First-principles data

compound	space group	system	functional	remark	substitution energy E_sub [eV]
In3Sc4N7	C2/m, no. 12	point defect O_N (site 3 of 4), 1/14 substitution	RPBE	doubtful: it includes the strain energy of another functional's geometry	-2.37